Calculated properties

| crystal | space group | system | method | remark | result |
|---|---|---|---|---|---|
| Ge2S5 | P-1 | - | r2SCAN+rVV10 | - | formation energy -0.28 eV per atom |
| Ca2Ru2O7 | Ima2 | - | r2SCAN | - | energy above hull 0.0 meV/atom; cohesive energy 5.31 eV/atom; density 4.91 g/cm³ |
| Sr3Ti2O5F4 | I4/mmm | - | r2SCAN | has imaginary modes | electronic permittivity 4.15; refractive index 2.04; birefringence 0.314; reflectance below the gap 0.117; electronic polarisability 21.5 Å³ per formula unit; highest polar longitudinal frequency 824 cm-1 |
| Pd2As | Cmc21 | positive charge carriers (holes) | r2SCAN+SOC | The undoped crystal's own electrons and holes change the coefficient by 10 μV/K or more up to 10²¹ per cm³ at 300 K, up to 10²¹ at 600 K and up to 10²¹ at 900 K, and the second set's often at heavier doping and lower temperature too. Those values, of which some even have their sign reversed, hang on the overlap, and on giving electrons and holes the same relaxation time. r2SCAN can close a real gap. HSE06 gives these bands no gap | Seebeck coefficient at 300 K (doping 1e+18 per cm³) -8 μV/K; Seebeck coefficient at 300 K (doping 1e+19 per cm³) -8 μV/K; Seebeck coefficient at 300 K (doping 1e+20 per cm³) -8 μV/K; Seebeck coefficient at 300 K (doping 1e+21 per cm³) -4 μV/K |
| BaSr(SeO3)2 | R-3 | electrons as charge carriers | r2SCAN+SOC | - | Seebeck coefficient at 600 K (doping 1e+18 per cm³) -782 μV/K; Seebeck coefficient at 600 K (doping 1e+19 per cm³) -584 μV/K; Seebeck coefficient at 600 K (doping 1e+20 per cm³) -386 μV/K; Seebeck coefficient at 600 K (doping 1e+21 per cm³) -186 μV/K |
| stannite-type Cu2CdSnTe4 | - | positive charge carriers (holes) | HSE06+SOC | - | highest power factor over relaxation time (with a coefficient of at least 100 microvolt per K, 600 K) 15 ×10¹⁰ W/(m K² s); highest power factor over relaxation time (with a coefficient of at least 100 microvolt per K, 900 K) 31 ×10¹⁰ W/(m K² s) |
| BaSrGa4O8 | Imm2 | electrons as charge carriers | HSE06+SOC | - | Seebeck coefficient at 600 K (doping 1e+18 per cm³) -456 μV/K; Seebeck coefficient at 600 K (doping 1e+19 per cm³) -262 μV/K; Seebeck coefficient at 600 K (doping 1e+20 per cm³) -99 μV/K |
| InSnSe3 | P-1 | - | HSE06+SOC | - | undoped Seebeck coefficient (third, 300 K) 8 μV/K; undoped Seebeck coefficient (third, 600 K) 16 μV/K; undoped Seebeck coefficient (third, 900 K) 23 μV/K |
| Tb2TiO5 | Pnma | - | r2SCAN | - | formation energy -3.75 eV per atom |
| αII-VO(PO4) | - | - | r2SCAN+SOC | - | undoped Seebeck coefficient (a, 900 K) 557 μV/K; undoped Seebeck coefficient (c, 900 K) 274 μV/K |
| MgHgS2 | P3m1 | - | r2SCAN | - | mean phonon frequency (Mg) 248 cm-1; mean phonon frequency (Hg) 57 cm-1; mean phonon frequency (S) 236 cm-1 |
| SrTa2N4 | Cmcm | - | r2SCAN | - | nearest neighbours (Ta–N) 1.98 Å; nearest neighbours (Sr–N) 2.50 Å |
| Ta3O7F | Cmmm | electrons as charge carriers | HSE06+SOC | - | highest power factor over relaxation time (300 K) 13 ×10¹⁰ W/(m K² s); highest power factor over relaxation time (600 K) 34 ×10¹⁰ W/(m K² s); highest power factor over relaxation time (900 K) 54 ×10¹⁰ W/(m K² s) |
| Gd3NCl6 | P-1 | at 300 K | r2SCAN | - | frequency below which heat is carried (50%) 26 cm-1; frequency below which heat is carried (90%) 214 cm-1 |
| Zn2TeSe | P-4m2 | - | r2SCAN | - | band gap's slope at 300 K (by vibrations at a fixed lattice) -0.31 meV/K; band gap's zero point shift (by vibrations at a fixed lattice) -45 meV; band gap's shift at 300 K (by vibrations at a fixed lattice) -115 meV |
| InAlO3 | P63/mmc | electrons as charge carriers | r2SCAN+SOC | - | highest power factor over relaxation time (300 K) 2.2 ×10¹⁰ W/(m K² s); highest power factor over relaxation time (600 K) 6.1 ×10¹⁰ W/(m K² s); highest power factor over relaxation time (900 K) 12 ×10¹⁰ W/(m K² s) |
| K2ZnTe2 | Ibam | holes | r2SCAN+SOC | - | Seebeck coefficient at 600 K (doping 1e+18 per cm³) 669 μV/K; Seebeck coefficient at 600 K (doping 1e+19 per cm³) 471 μV/K; Seebeck coefficient at 600 K (doping 1e+20 per cm³) 278 μV/K; Seebeck coefficient at 600 K (doping 1e+21 per cm³) 105 μV/K |
| YScAu4 | P4/mmm | - | PBEsol+SOC | - | plasma energy 4.3 eV; root mean square Fermi speed 0.62 ×10⁶ m/s; states of both spins at Fermi level 0.35 per eV per atom; electron phonon coupling lambda 0.19; transport electron phonon coupling 0.20; phonon energy below which half of the transport coupling lies 9.7 meV |
| Y2Ni2Sn | Immm | - | r2SCAN | - | plasma energy 3.6 eV; root mean square Fermi speed 0.40 ×10⁶ m/s; states of both spins at Fermi level 0.64 per eV per atom; electron phonon coupling lambda 0.41; transport electron phonon coupling 0.43; phonon energy below which half of the transport coupling lies 13 meV |
| Mn2InCr3Se8 | R-3m | at 300 K | r2SCAN | - | frequency below which heat is carried in 100 nm grains (50%) 54 cm-1; frequency below which heat is carried in 100 nm grains (90%) 135 cm-1 |
| Na2Mg2AsP | P4mm | at 300 K | r2SCAN | - | lattice thermal conductivity 1.9 W/(m K); isotopically pure lattice thermal conductivity 2.0 W/(m K); lattice thermal conductivity in 100 nm grains 1.5 W/(m K); lattice thermal diffusivity 1.1 mm²/s; isochoric heat capacity 1.74 MJ/(m³ K); heat capacity weighted anharmonic linewidth percent of frequency 5.4 |
| chalcopyrite LiInTe2 | I-42d | - | r2SCAN+rVV10 and r2SCAN | - | largest longitudinal e 0.08 C/m²; largest longitudinal d 2.4 pC/N; largest shear d 4.7 pC/N; size of hydrostatic d 0.0 pC/N; largest longitudinal g 29.4 mV m/N; largest thickness coupling k2 0.1 % |
| Ca8PtN4 | F-43m | - | r2SCAN | - | highest polar longitudinal frequency 448 cm-1 |
| Ca5Ge2N6 | C2/c | - | r2SCAN | - | nearest neighbours (Ge–N) 1.82 Å; nearest neighbours (Ca–N) 2.30 Å |
| C10H22MgO2 | C2/c | - | r2SCAN+rVV10 | - | vibrational free energy (50 K) 238 meV/atom; vibrational free energy (100 K) 237 meV/atom; vibrational free energy (200 K) 232 meV/atom; vibrational free energy (298 K) 224 meV/atom; vibrational free energy (600 K) 183 meV/atom; vibrational free energy (1000 K) 95 meV/atom |
| Ag2CdSiTe4 | I-42m | - | r2SCAN+SOC | The undoped crystal's own electrons and holes change the coefficient by 10 μV/K or more up to 10¹⁸ per cm³ at 600 K and up to 10¹⁹ at 900 K, and the second set's often at heavier doping and lower temperature too. Those values, of which some even have their sign reversed, hang on the gap, and on giving electrons and holes the same relaxation time. r2SCAN usually makes a gap too narrow. HSE06 gives these bands a gap of 0.90 eV | undoped Seebeck coefficient with scattering by density of states (300 K) -821 μV/K; undoped Seebeck coefficient with scattering by density of states (600 K) -426 μV/K; undoped Seebeck coefficient with scattering by density of states (900 K) -284 μV/K |
| Ba3P6O6N8 | P-3 | at 300 K | r2SCAN | - | lattice thermal conductivity (a) 4.8 W/(m K); lattice thermal conductivity (b) 4.8 W/(m K); lattice thermal conductivity (c) 3.0 W/(m K) |
| Ba4Sn2O | P21/m | - | r2SCAN+SOC | The undoped crystal's own electrons and holes change the coefficient by 10 μV/K or more up to 10²⁰ per cm³ at 300 K, up to 10²⁰ at 600 K and up to 10²⁰ at 900 K, and the second set's often at heavier doping and lower temperature too. Those values, of which some even have their sign reversed, hang on the overlap, and on giving electrons and holes the same relaxation time. r2SCAN can close a real gap. HSE06 gives these bands no gap | undoped Seebeck coefficient (best conducting, 300 K) -26 μV/K; undoped Seebeck coefficient (best conducting, 600 K) -38 μV/K; undoped Seebeck coefficient (best conducting, 900 K) -37 μV/K; undoped Seebeck coefficient (second, 300 K) 6 μV/K; undoped Seebeck coefficient (second, 600 K) 44 μV/K; undoped Seebeck coefficient (second, 900 K) 46 μV/K |
| CaAgF4 | I4/mcm | - | r2SCAN | - | mean phonon frequency (Ag) 151 cm-1; mean phonon frequency (Ca) 221 cm-1; mean phonon frequency (F) 268 cm-1 |
| BaHgGeSe4 | Ama2 | - | r2SCAN+rVV10 and r2SCAN | - | strongest infrared line 295 cm-1; strongest infrared line's intensity 127 km/mol; total infrared intensity 1172 km/mol; highest polar longitudinal frequency 306 cm-1 |
| TlSrPS4 | Pnma | - | r2SCAN+rVV10 | - | nearest neighbours (P–S) 2.04 Å; nearest neighbours (Sr–S) 2.98 Å; nearest neighbours (Tl–S) 3.21 Å |
| Zn3TeSe2 | Cc | positive charge carriers (holes) | r2SCAN+SOC | - | Seebeck coefficient at 900 K (doping 1e+18 per cm³) 651 μV/K; Seebeck coefficient at 900 K (doping 1e+19 per cm³) 453 μV/K; Seebeck coefficient at 900 K (doping 1e+20 per cm³) 263 μV/K; Seebeck coefficient at 900 K (doping 1e+21 per cm³) 108 μV/K |